First-principles data

substrate-free film of 4 cation layers cut parallel to (110) from crystalline GeO$_{2}$ of the α-PbO$_{2}$ structure type (Pbcn), indexing cell 4.3 Å × 5.3 Å × 4.8 Å, H$_{2}$O uptake of 3 per 33 Å² per side
functional: r2SCAN+rVV10
remark: not checked against measurements
energy relative to the bulk rutile (P42/mnm) phase and free H2O at 0 K: -59.0 meV per cation
energy of the crystal that it was cut from relative to the bulk rutile (P42/mnm) phase: 99.7 meV per cation